Relaxed structures from a DFT study of these cases:
- an N vacancy with added 2 F near the interface of Si3N4 on the polar faces of Al0.25Ga0.75N
- an N vacancy near the interface of Si3N4 on the polar faces of Al0.25Ga0.75N

They can include metastable forms and reference structures, such as a clean host or a free molecule. Learned potentials proposed many of the starting structures, and made any amorphous part.

A periodic cell (Al20F2Ga55H21N145Si50, net moment 1 μB), relaxed in r2SCAN:
293
Lattice="11.4786 0 0 -0.4415 11.4701 0 -0.3003 -0.2072 23.7841" pbc="T T T"
H 7.279 10.311 0.017
N 10.201 1.201 0.471
N 0.046 6.632 0.539
N 9.177 4.408 0.679
N 6.995 1.981 0.775
N 3.836 2.716 0.83
N 0.754 3.523 0.835
N 6.095 5.028 0.764
N 2.132 8.899 0.829
N 10.568 9.681 0.812
N 4.309 11.08 0.773
N 1.641 0.417 0.937
N 3.108 5.807 0.936
N 8.308 7.372 0.919
N 5.252 8.044 0.905
N 7.473 10.422 1.002
Ga 8.746 2.497 1.234
Al 0.41 1.679 1.346
Ga 10.145 7.858 1.326
Al 9.255 10.969 1.303
Ga 6.541 0.279 1.415
Ga 3.365 0.895 1.429
Ga 5.693 3.188 1.389
Ga 2.584 4.1 1.447
Ga 10.956 4.873 1.392
Ga 7.839 5.573 1.442
Al 4.77 6.271 1.441
Ga 1.798 7.05 1.362
Al 0.846 10.188 1.4
Ga 6.993 8.634 1.542
Ga 3.907 9.332 1.487
N 8.796 2.515 3.243
N 9.236 10.939 3.222
N 0.366 1.757 3.261
N 5.67 3.322 3.348
N 10.971 4.848 3.303
N 10.108 7.844 3.289
N 0.868 10.076 3.311
N 6.536 0.209 3.364
N 3.5 0.955 3.374
N 2.584 4.06 3.395
N 7.83 5.549 3.368
N 4.831 6.332 3.364
N 1.744 7.115 3.36
N 3.905 9.322 3.412
N 6.956 8.616 3.453
Ga 1.693 0.446 3.907
Ga 10.106 1.244 3.931
Ga 7.005 2.015 3.925
Ga 9.21 4.284 3.938
Al 3.049 5.832 3.916
Ga 10.555 9.654 3.919
Ga 3.909 2.755 3.976
Ga 0.813 3.52 3.955
Al 6.089 5.057 3.965
Ga -0.022 6.61 3.977
Ga 8.339 7.344 3.974
Al 5.221 8.08 4.007
Al 2.145 8.858 3.986
Ga 7.466 10.441 3.961
Ga 4.353 11.145 4.026
N 3.009 5.849 5.843
N 1.706 0.462 5.875
N 10.108 1.23 5.881
N 6.998 1.961 5.898
N 3.903 2.753 5.916
N 0.783 3.55 5.907
N 9.261 4.296 5.888
N 6.105 5.042 5.853
N -0.017 6.562 5.928
N 8.34 7.361 5.925
N 5.197 8.133 5.89
N 2.175 8.854 5.886
N 10.545 9.657 5.872
N 7.437 10.465 5.915
N 4.384 11.131 5.977
Al 6.559 0.218 6.53
Ga 3.465 0.966 6.549
Ga 0.397 1.74 6.545
Ga 8.775 2.494 6.512
Ga 5.673 3.254 6.528
Ga 2.578 4.055 6.514
Al 10.99 4.806 6.508
Ga 7.875 5.536 6.466
Ga 4.779 6.324 6.52
Al 1.734 7.1 6.488
Ga 10.139 7.878 6.504
Ga 6.973 8.664 6.483
Al 3.898 9.372 6.521
Ga 0.845 10.149 6.539
Ga 9.228 10.927 6.544
N 6.559 0.216 8.437
N 10.986 4.805 8.397
N 7.826 5.544 8.417
N 1.735 7.103 8.377
N 3.932 9.337 8.41
N 3.445 1.005 8.504
N 0.441 1.703 8.5
N 8.775 2.502 8.455
N 5.638 3.281 8.487
N 2.622 4.013 8.468
N 4.837 6.326 8.485
N 10.111 7.908 8.468
N 6.955 8.643 8.451
N 0.859 10.191 8.5
N 9.238 10.932 8.493
Ga 8.319 7.356 8.813
Ga 9.213 4.309 9.017
Al 6.098 5.026 9.046
Ga -0.023 6.599 9.031
Al 5.221 8.103 9.037
Ga 10.134 1.254 9.14
Ga 6.997 2.002 9.093
Al 3.896 2.758 9.097
Ga 0.843 3.521 9.12
Ga 3.019 5.813 9.099
Ga 2.158 8.867 9.123
Ga 7.468 10.431 9.094
Ga 4.324 11.142 9.062
Al 1.739 0.457 9.151
Ga 10.578 9.705 9.196
F 7.735 7.134 10.73
N 9.184 4.33 10.947
N 6.075 4.958 10.942
N 0.016 6.648 10.948
N 5.191 8.117 10.929
N 1.766 0.441 11.042
N 3.884 2.761 11.001
N 2.969 5.832 11.044
N 4.299 11.06 11.005
N 10.134 1.347 11.072
N 7.058 1.993 11.069
N 0.792 3.52 11.062
N 2.183 8.816 11.087
N 7.506 10.437 11.058
N 10.626 9.789 11.167
Ga 10.984 4.878 11.514
Ga 6.501 0.185 11.596
Al 8.826 2.568 11.581
Ga 5.634 3.194 11.643
Ga 4.764 6.275 11.563
Ga 10.183 7.97 11.608
Ga 6.862 8.758 11.637
Al 3.905 9.294 11.619
Ga 3.494 0.977 11.688
Ga 7.76 5.393 11.673
Al 1.694 7.079 11.684
Al 0.477 1.657 11.807
Ga 2.547 4.026 11.808
Ga 9.274 11.079 11.839
Ga 0.952 10.172 11.896
F -0.04 0.269 13.001
H 1.347 2.186 13.062
H 3.922 1.169 13.313
N 6.083 -0.046 13.41
N 8.964 2.952 13.391
N 5.041 6.102 13.449
N 6.994 8.258 13.431
N 10.822 5.205 13.452
N 8.123 5.786 13.476
N 10.035 7.842 13.511
N 1.417 7.157 13.557
N 4.072 8.692 13.566
N 5.554 3.152 13.701
N 2.942 4.321 13.67
N 8.974 0.009 13.841
N 1.597 9.838 13.829
H 0.012 4.537 13.872
Si 9.193 4.569 13.943
H 6.524 3.369 13.954
Si 8.435 7.44 13.992
H 4.284 9.624 13.963
Si -0.182 6.843 14.129
Si 5.49 7.608 14.052
Si 4.547 4.659 14.207
H 0.506 2.671 14.307
Si 2.394 8.356 14.329
Si 5.486 1.304 14.38
H 9.285 10.993 14.379
Si 6.924 11.208 14.507
Si 8.791 1.729 14.581
N 0.539 3.394 15.039
N 7.187 1.408 15.115
Si 2.167 3.9 15.126
Si 0.857 10.611 15.093
N 1.482 0.808 15.394
N 9.2 4.335 15.608
N 10.642 10.628 15.563
N 3.36 2.721 15.697
N 8.471 7.864 15.704
N 4.614 0.428 15.763
N 10.058 1.836 15.784
N 5.695 7.651 15.758
N 6.569 10.174 15.791
N 4.708 4.823 15.941
N -0.378 6.787 15.877
Si 10.603 3.45 16.045
N 2.813 8.042 16.015
Si -0.139 0.796 16.143
Si 2.987 1.165 16.148
H 9.049 5.129 16.215
N 1.952 5.251 16.262
Si 7.039 8.592 16.298
N 1.283 10.025 16.746
Si 4.531 3.326 16.828
Si 9.811 7.589 16.753
Si 4.374 7.923 16.758
Si 5.246 10.857 16.778
H 6.394 2.031 16.895
Si 0.5 5.743 17.017
Si 3.451 5.385 17.058
Si -0.36 10.196 17.169
Si 2.504 9.165 17.45
N 4.245 9.564 17.404
N 11.06 4.206 17.483
N 5.686 2.342 17.568
H 6.807 6.043 17.694
N 2.581 1.349 17.799
N 10.306 8.91 17.809
N -0.153 0.315 17.877
N 9.394 6.437 17.942
N 6.851 0.113 18.029
N 4.067 6.691 17.955
N 7.089 8.761 18.01
N 3.498 3.992 18.052
H 1.995 0.627 18.192
H 8.738 2.136 18.516
N 0.604 6.739 18.451
Si 7.925 5.991 18.649
Si 7.37 10.356 18.736
Si 2.663 2.731 18.795
Si 10.056 3.882 18.921
Si 5.918 1.272 19.002
N 9.632 2.202 18.997
N 8.351 4.428 19.197
Si 10.562 6.51 19.229
N 2.102 8.846 19.192
Si 10.354 0.68 19.287
N 8.972 10.665 19.373
Si 10.108 9.292 19.507
Si 6.499 8.122 19.575
Si 4.274 6.276 19.679
N 4.976 -0.06 19.81
N 1.286 3.027 19.823
Si 1.604 7.266 19.798
N 10.921 4.978 19.943
N 3.793 2.308 19.994
N 5.423 4.903 20.022
N 2.564 5.857 20.131
N 7.496 6.859 20.105
N 4.891 7.922 20.129
N 6.392 2.477 20.222
N 9.898 7.766 20.18
N 6.635 9.752 20.174
Si 7.106 4.044 20.293
N 2.138 0.316 20.37
Si 1.715 10.061 20.437
Si 1.12 4.653 20.47
N -0.031 9.885 20.464
Si 4.889 3.37 20.61
Si 3.77 0.743 20.651
Si 4.779 9.737 20.656
Si 1.124 1.595 20.91
N 10.985 0.932 21.005
H -0.389 10.699 20.979
Si 8.691 7.371 21.327
N 0.707 7.369 21.422
H 0.167 8.234 21.38
N 3.137 9.875 21.532
Si 7.259 10.094 21.771
N 8.365 0.282 22.017
N 7.349 4.318 22.033
N 0.775 4.83 22.186
N 9.544 6.03 22.223
N 8.202 8.745 22.18
N 4.071 0.941 22.331
N 4.511 3.648 22.269
N 5.53 10.147 22.262
H 7.562 0.826 22.355
Si 9.806 1.256 22.373
N 1.667 2.296 22.395
N 10.108 3.037 22.379
H 5.476 6.143 22.394
Si -0.163 6.243 22.5
Si 8.958 4.404 22.687
Si 5.767 4.751 22.793
Si 4.05 10.828 22.807
Si 3.423 2.414 22.893
Si 0.37 3.35 22.895
H 1.91 8.672 23.591
H 10.213 9.448 23.571
H 7.949 7.326 23.692
H 4.985 7.898 23.668

A periodic cell (Al20F2Ga55H21N145Si50, charge -1), relaxed in r2SCAN:
293
Lattice="11.4786 0 0 -0.4415 11.4701 0 -0.3003 -0.2072 23.7841" pbc="T T T"
H 7.263 10.334 0.007
N 10.188 1.208 0.47
N 0.032 6.637 0.536
N 9.166 4.416 0.677
N 6.982 1.993 0.768
N 3.824 2.723 0.826
N 0.74 3.53 0.835
N 6.082 5.036 0.759
N 2.11 8.906 0.828
N 10.55 9.688 0.807
N 4.295 11.087 0.764
N 1.624 0.424 0.932
N 3.091 5.815 0.93
N 8.293 7.38 0.909
N 5.232 8.05 0.895
N 7.458 10.434 0.992
Ga 8.73 2.509 1.242
Ga 10.129 7.866 1.328
Al 9.241 10.977 1.305
Ga 6.526 0.291 1.412
Ga 3.348 0.902 1.427
Al 0.395 1.687 1.351
Ga 5.681 3.199 1.394
Ga 2.57 4.108 1.45
Ga 10.941 4.881 1.402
Ga 7.826 5.582 1.442
Al 4.752 6.276 1.441
Ga 1.779 7.056 1.371
Al 0.825 10.197 1.405
Ga 6.975 8.643 1.53
Ga 3.888 9.339 1.479
N 8.778 2.533 3.246
N 9.22 10.95 3.218
N 0.347 1.768 3.261
N 5.652 3.338 3.349
N 10.949 4.861 3.312
N 10.087 7.854 3.284
N 0.842 10.086 3.312
N 6.513 0.225 3.353
N 3.478 0.967 3.369
N 2.563 4.069 3.394
N 7.812 5.562 3.361
N 4.811 6.337 3.359
N 1.718 7.122 3.362
N 6.932 8.628 3.436
N 3.879 9.334 3.399
Ga 1.671 0.456 3.913
Ga 10.085 1.256 3.935
Ga 6.986 2.029 3.931
Al 3.027 5.842 3.922
Ga 10.53 9.657 3.937
Ga 3.892 2.767 3.98
Ga 0.791 3.532 3.964
Ga 9.184 4.304 3.963
Al 6.078 5.073 3.978
Ga -0.052 6.626 4.001
Ga 8.317 7.357 3.976
Al 5.196 8.091 3.996
Al 2.12 8.867 3.986
Ga 7.445 10.455 3.952
Ga 4.333 11.156 4.021
N 2.979 5.86 5.84
N 1.682 0.471 5.876
N 10.084 1.248 5.878
N 6.977 1.979 5.894
N 3.887 2.768 5.916
N 0.758 3.564 5.912
N 9.229 4.327 5.911
N 6.102 5.065 5.863
N -0.057 6.583 5.95
N 8.308 7.384 5.903
N 5.159 8.144 5.864
N 2.145 8.865 5.879
N 10.513 9.654 5.887
N 7.413 10.489 5.89
N 4.36 11.144 5.966
Al 6.537 0.233 6.525
Ga 8.752 2.516 6.521
Ga 5.661 3.278 6.536
Ga 2.557 4.066 6.518
Al 10.964 4.822 6.53
Ga 7.861 5.6 6.543
Ga 4.757 6.338 6.512
Al 1.702 7.114 6.494
Ga 6.945 8.679 6.47
Al 3.87 9.383 6.512
Ga 0.815 10.154 6.546
Ga 9.197 10.939 6.542
Ga 3.445 0.979 6.551
Ga 0.372 1.751 6.55
Ga 10.065 7.882 6.58
N 6.525 0.251 8.422
N 10.972 4.809 8.417
N 1.71 7.112 8.377
N 6.858 8.717 8.368
N 3.88 9.357 8.395
N 3.423 1.019 8.502
N 0.418 1.708 8.5
N 8.757 2.516 8.456
N 5.628 3.305 8.492
N 2.608 4.019 8.465
N 7.819 5.615 8.488
N 4.813 6.333 8.464
N 10.025 7.901 8.53
N 0.828 10.199 8.505
N 9.207 10.943 8.484
Ga 9.186 4.33 9.047
Al 6.101 5.057 9.044
Ga -0.056 6.614 9.04
Al 5.178 8.124 9.008
Al 1.719 0.464 9.148
Ga 10.108 1.255 9.138
Ga 6.982 2.015 9.103
Al 3.891 2.771 9.094
Ga 0.832 3.522 9.123
Ga 3.008 5.822 9.09
Ga 2.131 8.875 9.132
Ga 7.421 10.448 9.086
Ga 4.306 11.151 9.054
Ga 8.161 7.481 9.191
Ga 10.535 9.687 9.166
N 6.131 4.984 10.939
N 5.153 8.099 10.887
N 1.761 0.443 11.041
N 3.906 2.763 10.997
N 9.214 4.2 10.967
N 3.018 5.805 11.034
N 0.145 6.592 10.956
F 9.133 6.694 11.014
N 7.466 10.43 11.043
N 4.287 11.057 10.993
N 10.131 1.28 11.079
N 7.048 1.971 11.078
N 0.82 3.48 11.064
N 2.179 8.819 11.1
N 10.58 9.711 11.139
Ga 7.055 8.501 11.349
Ga 10.999 4.83 11.507
Ga 4.805 6.288 11.537
Ga 6.495 0.136 11.594
Al 8.823 2.498 11.6
Ga 5.662 3.202 11.636
Al 3.929 9.286 11.604
Ga 3.505 0.971 11.677
Ga 7.836 5.384 11.657
Al 1.78 7.051 11.69
Ga 10.45 7.927 11.687
Al 0.441 1.621 11.796
Ga 2.569 4.023 11.787
Ga 9.208 11.009 11.794
Ga 0.937 10.185 11.899
F -0.006 0.101 12.968
H 1.127 2.151 13.132
H 3.879 1.168 13.298
N 7.024 8.237 13.338
N 6.064 -0.035 13.415
N 8.973 2.914 13.408
N 5.03 6.107 13.436
N 10.829 5.173 13.454
N 8.117 5.742 13.5
N 10.047 7.795 13.508
N 1.433 7.139 13.563
N 4.083 8.692 13.551
N 5.558 3.153 13.705
N 2.938 4.298 13.665
N 8.97 -0.006 13.841
N 1.602 9.819 13.833
H 0.018 4.502 13.864
Si 9.193 4.535 13.948
H 4.295 9.629 13.937
H 6.527 3.378 13.957
Si 8.421 7.412 13.964
Si 5.529 7.622 13.992
Si -0.165 6.803 14.139
Si 4.547 4.666 14.193
H 0.502 2.681 14.301
Si 2.413 8.348 14.321
Si 5.506 1.312 14.389
H 9.279 10.964 14.361
Si 6.917 11.192 14.489
Si 8.798 1.701 14.594
N 7.191 1.393 15.126
N 0.547 3.382 15.066
Si 2.171 3.894 15.128
Si 0.864 10.597 15.09
N 1.492 0.794 15.394
N 9.208 4.312 15.618
N 10.652 10.615 15.57
N 3.364 2.717 15.701
N 5.709 7.652 15.72
N 8.48 7.861 15.684
N 4.62 0.431 15.769
N 10.064 1.818 15.8
N 6.576 10.169 15.785
N 4.707 4.822 15.932
N -0.372 6.771 15.883
N 2.825 8.033 16.009
Si -0.128 0.783 16.143
Si 2.993 1.159 16.147
Si 10.61 3.434 16.056
H 9.057 5.117 16.21
N 1.957 5.248 16.265
Si 7.047 8.585 16.278
Si 9.811 7.583 16.74
Si 4.394 7.918 16.73
N 1.296 10.015 16.75
Si 4.535 3.328 16.822
Si 5.253 10.853 16.767
H 6.397 2.029 16.888
Si 0.504 5.731 17.021
Si 3.458 5.387 17.05
Si -0.346 10.186 17.172
Si 2.52 9.152 17.442
N 4.259 9.555 17.395
N 11.064 4.2 17.493
N 5.694 2.347 17.565
H 6.809 6.036 17.687
N 2.58 1.351 17.798
N 10.312 8.901 17.805
N -0.141 0.305 17.883
N 9.393 6.436 17.937
N 4.084 6.692 17.945
N 6.855 0.112 18.023
N 3.504 3.995 18.05
N 7.094 8.756 17.998
H 1.988 0.632 18.189
H 8.752 2.13 18.491
N 0.605 6.733 18.454
Si 7.926 5.988 18.643
Si 7.372 10.352 18.725
Si 2.663 2.735 18.789
Si 10.057 3.878 18.924
Si 5.923 1.272 18.993
N 9.633 2.196 18.997
N 8.351 4.425 19.198
Si 10.561 6.508 19.224
N 2.108 8.842 19.189
Si 10.358 0.675 19.284
N 8.974 10.66 19.367
Si 10.109 9.288 19.499
Si 6.499 8.122 19.563
Si 4.277 6.278 19.668
N 4.974 -0.057 19.803
N 1.285 3.029 19.821
Si 1.605 7.265 19.798
N 10.917 4.978 19.946
N 3.789 2.313 19.992
N 5.425 4.904 20.018
N 2.568 5.859 20.128
N 7.494 6.859 20.097
N 4.893 7.923 20.124
N 6.389 2.477 20.22
N 9.898 7.764 20.177
N 6.634 9.752 20.163
Si 7.103 4.044 20.291
N 2.136 0.317 20.368
Si 1.716 10.061 20.428
Si 1.117 4.654 20.47
N -0.029 9.882 20.455
Si 3.769 0.747 20.644
Si 4.887 3.372 20.605
Si 4.779 9.739 20.648
Si 1.121 1.597 20.908
N 10.983 0.932 21.005
H -0.388 10.696 20.972
Si 8.688 7.37 21.321
N 0.706 7.369 21.422
H 0.168 8.235 21.378
N 3.137 9.878 21.524
Si 7.257 10.095 21.762
N 8.362 0.284 22.01
N 7.343 4.32 22.031
N 0.771 4.832 22.185
N 9.539 6.031 22.218
N 8.199 8.746 22.17
N 4.068 0.946 22.324
N 4.505 3.652 22.264
N 5.528 10.153 22.253
H 7.559 0.825 22.353
Si 9.801 1.259 22.374
N 1.661 2.3 22.394
N 10.101 3.04 22.375
H 5.472 6.145 22.384
Si -0.169 6.245 22.502
Si 8.95 4.407 22.687
Si 5.76 4.755 22.791
Si 4.046 10.832 22.801
Si 3.418 2.418 22.89
Si 0.363 3.354 22.896
H 1.881 8.675 23.59
H 10.196 9.454 23.567
H 7.938 7.33 23.682
H 4.962 7.898 23.658

A periodic cell (Al20F2Ga55H21N145Si50, charge -1), relaxed in r2SCAN:
293
Lattice="11.4786 0 0 -0.4415 11.4701 0 -0.3003 -0.2072 23.7841" pbc="T T T"
H 7.306 10.314 0.011
N 10.213 1.205 0.469
N 0.059 6.636 0.531
N 9.186 4.412 0.674
N 7.008 1.984 0.777
N 3.85 2.72 0.83
N 0.766 3.529 0.832
N 6.109 5.029 0.764
N 2.153 8.903 0.824
N 10.584 9.687 0.807
N 4.324 11.082 0.773
N 1.658 0.423 0.928
N 3.13 5.81 0.929
N 8.324 7.376 0.914
N 5.269 8.045 0.905
N 7.49 10.426 0.997
Ga 8.758 2.505 1.246
Al 0.426 1.683 1.345
Ga 10.161 7.864 1.326
Al 9.27 10.974 1.308
Ga 6.56 0.28 1.422
Ga 3.381 0.898 1.433
Ga 5.709 3.193 1.4
Ga 2.6 4.106 1.449
Ga 10.965 4.876 1.393
Ga 7.853 5.578 1.445
Ga 1.817 7.053 1.358
Al 0.866 10.193 1.397
Al 4.789 6.274 1.451
Ga 7.01 8.638 1.544
Ga 3.929 9.332 1.494
N 8.814 2.525 3.248
N 9.25 10.947 3.22
N 0.385 1.76 3.256
N 10.985 4.849 3.299
N 10.131 7.85 3.28
N 0.896 10.081 3.302
N 6.56 0.21 3.368
N 3.523 0.961 3.373
N 5.693 3.331 3.357
N 2.604 4.065 3.393
N 7.851 5.556 3.364
N 4.858 6.335 3.372
N 1.771 7.117 3.35
N 6.978 8.619 3.447
N 3.934 9.323 3.417
Ga 1.714 0.452 3.91
Ga 10.123 1.25 3.936
Ga 7.026 2.017 3.939
Al 3.076 5.836 3.924
Ga 10.578 9.663 3.912
Ga 3.931 2.762 3.983
Ga 0.831 3.524 3.957
Ga 9.223 4.297 3.96
Al 6.122 5.066 3.991
Ga 0.003 6.612 3.971
Ga 8.36 7.349 3.981
Al 5.255 8.084 4.029
Al 2.171 8.861 3.985
Ga 7.485 10.435 3.982
Ga 4.376 11.149 4.033
N 3.044 5.851 5.842
N 10.574 9.676 5.848
N 1.731 0.471 5.869
N 10.125 1.24 5.881
N 7.021 1.959 5.905
N 3.931 2.761 5.918
N 0.806 3.552 5.904
N 9.273 4.314 5.905
N 6.154 5.056 5.878
N 0.019 6.555 5.906
N 8.378 7.369 5.908
N 5.245 8.136 5.912
N 2.207 8.857 5.879
N 7.458 10.451 5.934
N 4.407 11.135 5.979
Al 6.585 0.213 6.544
Ga 0.417 1.743 6.547
Ga 8.795 2.508 6.524
Ga 5.704 3.266 6.541
Ga 2.601 4.059 6.518
Al 11.011 4.811 6.51
Ga 4.813 6.328 6.542
Al 1.763 7.102 6.483
Ga 10.17 7.885 6.486
Al 3.933 9.37 6.527
Ga 0.871 10.154 6.532
Ga 9.25 10.929 6.547
Ga 3.489 0.972 6.553
Ga 7.917 5.591 6.555
Ga 7.037 8.636 6.566
N 6.577 0.213 8.447
N 11.007 4.799 8.393
N 1.785 7.102 8.364
N 10.238 7.941 8.378
N 3.965 9.337 8.409
N 3.465 1.011 8.504
N 0.455 1.705 8.498
N 8.789 2.51 8.463
N 5.662 3.288 8.492
N 2.64 4.014 8.468
N 7.877 5.614 8.5
N 4.866 6.325 8.502
N 7.03 8.609 8.524
N 0.905 10.211 8.483
N 9.257 10.936 8.491
Ga 9.222 4.328 9.033
Ga 0.019 6.604 9.005
Ga 10.144 1.254 9.139
Ga 7.012 2.001 9.1
Al 3.915 2.762 9.098
Ga 0.856 3.523 9.12
Al 6.141 5.038 9.074
Ga 3.047 5.814 9.101
Al 5.261 8.104 9.058
Ga 2.182 8.868 9.113
Ga 7.489 10.413 9.107
Ga 4.339 11.14 9.065
Al 1.757 0.465 9.15
Ga 8.52 7.427 9.196
Ga 10.622 9.704 9.163
N 0.021 6.619 10.919
F 7.305 7.019 10.934
N 5.102 8.141 10.941
N 1.742 0.428 11.043
N 3.855 2.738 11.001
N 9.172 4.302 10.964
N 6.024 4.884 10.963
N 2.955 5.828 11.043
N 4.28 11.062 11.009
N 10.123 1.325 11.073
N 7.049 1.973 11.077
N 0.786 3.5 11.061
N 2.145 8.818 11.077
N 10.6 9.738 11.133
N 7.486 10.427 11.075
Ga 10.001 7.876 11.387
Ga 10.974 4.87 11.498
Ga 6.488 0.175 11.598
Al 8.817 2.545 11.589
Ga 5.603 3.152 11.645
Ga 4.753 6.269 11.556
Ga 6.787 8.764 11.648
Al 3.848 9.306 11.627
Ga 3.466 0.961 11.686
Ga 7.718 5.332 11.697
Al 1.664 7.078 11.665
Al 0.45 1.64 11.797
Ga 2.536 4.03 11.79
Ga 9.274 11.034 11.808
Ga 0.886 10.141 11.878
F -0.059 0.195 12.987
H 1.237 2.162 13.095
H 3.895 1.161 13.317
N 6.059 -0.05 13.414
N 8.943 2.939 13.4
N 10.788 5.201 13.438
N 9.957 7.809 13.378
N 6.951 8.273 13.448
N 8.069 5.757 13.501
N 5.013 6.1 13.45
N 1.379 7.156 13.541
N 4.033 8.687 13.578
N 5.53 3.136 13.709
N 2.924 4.303 13.662
N 8.95 0.007 13.849
N 1.568 9.828 13.828
H -0.013 4.551 13.866
Si 9.165 4.561 13.944
H 6.502 3.356 13.953
Si 8.393 7.429 13.96
H 4.24 9.616 13.981
Si -0.244 6.863 14.056
Si 5.457 7.607 14.052
Si 4.528 4.652 14.199
H 0.483 2.689 14.284
Si 2.356 8.345 14.325
Si 5.466 1.299 14.38
H 9.262 10.985 14.373
Si 6.903 11.202 14.505
Si 8.77 1.717 14.585
N 0.52 3.397 15.036
N 7.163 1.401 15.123
Si 2.147 3.899 15.118
Si 0.838 10.611 15.084
N 1.465 0.808 15.392
N 9.183 4.329 15.611
N 10.625 10.629 15.564
N 3.336 2.721 15.702
N 8.456 7.875 15.679
N 4.592 0.427 15.768
N 10.039 1.835 15.79
N -0.407 6.809 15.834
N 5.673 7.645 15.761
N 6.544 10.173 15.792
N 4.689 4.82 15.936
Si 10.587 3.45 16.039
N 2.788 8.04 16.018
Si -0.155 0.797 16.138
Si 2.968 1.163 16.147
H 9.039 5.133 16.207
N 1.937 5.256 16.251
Si 7.02 8.59 16.282
Si 9.791 7.599 16.727
N 1.269 10.033 16.746
Si 4.513 3.326 16.822
Si 4.353 7.922 16.755
Si 5.227 10.856 16.775
H 6.373 2.029 16.884
Si 0.479 5.765 16.979
Si 3.432 5.384 17.051
Si -0.372 10.2 17.166
Si 2.486 9.166 17.442
N 4.227 9.563 17.403
N 11.049 4.219 17.471
N 5.67 2.344 17.563
H 6.794 6.045 17.689
N 2.567 1.347 17.802
N 10.289 8.915 17.8
N -0.164 0.319 17.876
N 9.381 6.446 17.924
N 6.84 0.114 18.024
N 3.482 3.993 18.05
N 4.05 6.688 17.952
N 7.081 8.761 18
H 1.979 0.627 18.194
N 0.592 6.751 18.426
H 8.741 2.142 18.504
Si 7.917 5.996 18.637
Si 7.361 10.356 18.726
Si 2.652 2.731 18.793
Si 10.052 3.89 18.908
Si 5.912 1.275 18.994
N 9.628 2.209 18.997
N 8.344 4.433 19.188
Si 10.554 6.518 19.207
N 2.092 8.849 19.188
Si 10.347 0.685 19.284
N 8.962 10.67 19.37
Si 10.098 9.296 19.497
Si 6.492 8.123 19.565
Si 4.263 6.277 19.67
N 4.969 -0.055 19.807
N 1.273 3.028 19.82
Si 1.591 7.268 19.781
N 10.915 4.989 19.93
N 3.78 2.314 19.998
N 5.415 4.907 20.016
N 2.55 5.859 20.119
N 7.49 6.861 20.097
N 4.885 7.922 20.122
N 6.385 2.482 20.213
N 9.892 7.768 20.168
N 6.628 9.753 20.166
Si 7.102 4.048 20.286
N 2.132 0.316 20.374
Si 1.708 10.061 20.435
Si 1.11 4.657 20.46
N -0.039 9.888 20.456
Si 4.883 3.374 20.605
Si 3.765 0.746 20.651
Si 4.774 9.739 20.651
Si 1.12 1.598 20.91
N 10.981 0.934 21.004
H -0.397 10.704 20.97
Si 8.689 7.372 21.318
N 0.701 7.372 21.409
H 0.159 8.236 21.368
N 3.135 9.878 21.529
Si 7.256 10.096 21.762
N 8.365 0.284 22.02
N 7.352 4.318 22.026
N 0.772 4.833 22.176
N 9.545 6.033 22.217
N 8.201 8.748 22.168
N 4.073 0.942 22.33
N 4.515 3.65 22.267
N 5.529 10.149 22.254
H 7.566 0.822 22.377
Si 9.808 1.259 22.376
N 1.671 2.301 22.392
N 10.112 3.039 22.375
H 5.482 6.141 22.391
Si -0.162 6.247 22.495
Si 8.961 4.406 22.683
Si 5.773 4.75 22.795
Si 4.053 10.829 22.808
Si 3.429 2.416 22.894
Si 0.376 3.355 22.894
H 1.937 8.678 23.587
H 10.231 9.458 23.567
H 7.963 7.326 23.687
H 5 7.896 23.668
